Simulation summary

LDA run on Mg4Ge2SnSiN8 (C2) (remark: doubtful: it includes the strain energy of another functional's geometry) finished: energy of mixing from Mg2GeSiN4 and Mg2GeSnN4 in the I-4 structure = 25.17 meV/atom